First-principles data

compound & system & method & remark & result \\
\hline
regular N atom near the interface of nitrided SiO2 on the polar faces of 4H-SiC & 1.0 Å into the 4H-SiC from interface 2, the C face, (000-1), of 4H-SiC against nitrided SiO2, total charge +1, reaction: H in a bond of the channel → H on the interface's N & HSE06 + transition-state theory with a kT/h prefactor & one path at one site in one model; not checked against measurements & log10 k_−1 (k_−1 in s⁻¹, reverse step, ZPE-corrected) at 125 °C 4.1; log10 k_−1 (k_−1 in s⁻¹, reverse step, ZPE-corrected) at 400 °C 7.9 \\
the gas-phase protolysis Ni(CH2CHCH2)Cp + PH3 → Ni(CH2CHCH2)(PH2) + CpH & - & ωB97X-D3(BJ) & - & entropy of the singlet transition state relative to the separated reactants at 298 K and 1 bar -152.8 J/(mol K); zero-point energy correction to the activation enthalpy from separated reactants (singlet pathway) -0.8 kJ mol⁻¹ \\